{"formula": "OH-terminated α-cristobalite SiO2(101) with 4.9 OH nm⁻² as single silanols", "case": "reaction O-Mg(C5H5)* + H2 → O-MgH* + CpH (co-reactant's ligand exchange; following O-H* + MgCp2 → O-Mg(C5H5)* + CpH; the grafted Mg is bonded to one O and one OH of the surface), 1.63 nm² cell", "xc": "transition-state theory on RPBE//r2SCAN+rVV10", "remark": "r2SCAN+rVV10 missed its lab check on barriers", "base-10 logarithm of the forward reaction rate (s⁻¹ per vacant site) for the gaseous reactant at 1 Torr and 100 °C": -11.8, "base-10 logarithm of the forward reaction rate (s⁻¹ per vacant site) for the gaseous reactant at 1 Torr and 200 °C": -8.5, "base-10 logarithm of the forward reaction rate (s⁻¹ per vacant site) for the gaseous reactant at 1 Torr and 300 °C": -6.4, "base-10 logarithm of the forward reaction rate (s⁻¹ per vacant site) for the gaseous reactant at 1 Torr and 400 °C": -4.9}